Formula, Symmetry, Case, Functional, Remark, Result, observed
ClScTe, -, "nanosheet, -1% uniaxial strain along a shortest lattice vector", r2SCAN+rVV10, -, reciprocal of the direction-averaged inverse hole effective mass 1.638 mₑ, -
ordered ZnSn0.5Ge0.5O3, #146, -1.5% uniaxial strain along [0001], PBEsol+D3(BJ), doubtful, reciprocal of the direction-averaged inverse hole effective mass 2.250 mₑ, -
Sr2BiTaO6, Pmm2, on the lattice of Ca2BiTaO6, TPSS, doubtful, reciprocal of the direction-averaged inverse hole effective mass 1.125 mₑ, -
ordered LiBr0.75Cl0.25, #221, +2.25% shear strain between [001] and [110], r2SCAN, -, reciprocal of the direction-averaged inverse hole effective mass 0.981 mₑ; E_strain 0.721 meV/atom; shearing stress 0.493 GPa, -
PtS4Sn, #156, -, LDA (VWN), -, reciprocal of the direction-averaged inverse hole effective mass 1.069 mₑ, -
Ge2SeTe, -, sheet, rev-vdW-DF2, -, reciprocal of the direction-averaged inverse hole effective mass 0.125 mₑ, -
Bi3GeSbTe7, #156, at 2 GPa, LDA, doubtful: the gap is so narrow that the bands may be inverted, reciprocal of the direction-averaged inverse hole effective mass 0.038 mₑ, -
TiO2 (titanium(IV) oxide), #194, -, PBE, doubtful, reciprocal of the direction-averaged inverse hole effective mass 1.456 mₑ, "TiO2 (anatase, I41/amd): hole mass 0.8 m_e"
GaAl2SbAs2, I-4m2, -, PBE, -, reciprocal of the direction-averaged inverse hole effective mass 0.134 mₑ; G_Hill 35.08 GPa; E_Hill 87.55 GPa; C11 111.0 GPa; C12 20.84 GPa, -
Sb4S3Te3, -, "sheet, +1% biaxial strain in its plane", PBE+D3(BJ), doubtful, reciprocal of the direction-averaged inverse hole effective mass 0.420 mₑ, -
ordered AgTa0.5Nb0.5O3, #148, -, PBE, -, reciprocal of the direction-averaged inverse hole effective mass 1.850 mₑ, -
HfTiO4, P21, "+1% uniaxial strain along [100], other dimensions held", PBE, doubtful, reciprocal of the direction-averaged inverse hole effective mass 2.877 mₑ, -
BrCsGeI2, #47, -1% uniaxial strain along [100], PBE, -, reciprocal of the direction-averaged inverse hole effective mass 0.359 mₑ; E_strain 0.353 meV/atom; axial stress under uniaxial loading (tensile positive) -0.253 GPa, -
HfO2, Pca21, +1% biaxial strain in the (001) plane, PBEsol, -, reciprocal of the direction-averaged inverse hole effective mass 1.861 mₑ; E_strain 3.025 meV/atom; mean in-plane stress (negative in compression) 4.697 GPa, -
ordered Ga0.5Al0.5N, #156, "+3% biaxial strain in the (0001) plane, other dimensions held", PBEsol, -, reciprocal of the direction-averaged inverse hole effective mass 0.582 mₑ; E_strain 28.28 meV/atom; mean in-plane stress (negative in compression) 12.94 GPa, -
AuCl (aurous chloride), -, nanosheet, revPBE+D3(BJ), -, reciprocal of the direction-averaged inverse hole effective mass 0.444 mₑ; average in-plane Young's modulus of the sheet 5.96 N/m, -